rock-salt InN (Fm-3m), S substituting for N, 1 in 16
functional: GGA-PBEsol
DOS within ~0.4 eV of E$_{F}$: 0.054 states/eV per atom

Zr2N (P42/mnm)
functional: TPSS
DOS within ~0.4 eV of E$_{F}$: 0.500 states/eV per atom

tetragonal Cu$_{2}$Ge$_{2}$La (I4/mmm, no. 139), aluminum on the germanium site (Al$_{\mathrm{Ge}}$), 1 in 10
functional: GGA-PBEsol
DOS within ~0.4 eV of E$_{F}$: 0.306 states/eV per atom

tetragonal O$_{2}$Rh (P4$_{2}$/mnm, no. 136)
functional: RPBE
DOS within ~0.4 eV of E$_{F}$: 0.622 states/eV per atom

trigonal S$_{7}$SeTaW$_{3}$ (P3m1, no. 156)
functional: optB88-vdW
DOS within ~0.4 eV of E$_{F}$: 0.179 states/eV per atom

trigonal Pt$_{3}$S$_{2}$Se$_{8}$Zr$_{2}$ (P$\bar{3}$m1, no. 164), bromine on the sulfur site (Br$_{\mathrm{S}}$), 1 in 6
functional: PBE+D3(BJ)
DOS within ~0.4 eV of E$_{F}$: 0.206 states/eV per atom

Fe5Co2Ni3 (P4/mmm), Zn substituting for Fe (next to 8 Co and 4 Fe), 20% Zn
functional: GGA-PBEsol
DOS within ~0.4 eV of E$_{F}$: 1.033 states/eV per atom
spin polarization near the Fermi level: -32.78 %
total magnetic moment per cell: 14.37 μB
maximum site-projected spin moment: 2.589 μB

WMoC2 (Pmm2)
functional: GGA-PBEsol
DOS within ~0.4 eV of E$_{F}$: 0.191 states/eV per atom